DFT results

r²SCAN+D3(BJ)-ATM+SOC predicts that neutral Va_As (site 2 of 3) in La₈As₅S₃ [#166] (32-atom simulation cell, with respect to the elemental phases) (remark: doubtful: it includes the strain energy of another functional's geometry) has a formation energy of 4.44 eV. HSE06 gives neutral Va_Ir in IrZnGa₄ [#140] (24-atom supercell) a density of states N(E) averaged over approximately E_F ± 0.4 eV of 0.330 states/eV per atom.